Calculated properties

We ran DFT-r2SCAN on Al<sub>6</sub>YPr (space group P-6m2, hexagonal) and found that its ΔH<sub>f</sub> is -0.5 eV/atom.

When the (0001) facet of Sn<sub>6</sub>InSe<sub>8</sub> (space group R-3, rhombohedral) is calculated with RPBE, the hydrogen adsorption energy calculated with the RPBE functional is -0.15 eV, the ΔE_OH* (RPBE) is 0.07 eV and the RPBE adsorption energy difference ΔE_H − ΔE_OH is -0.23 eV.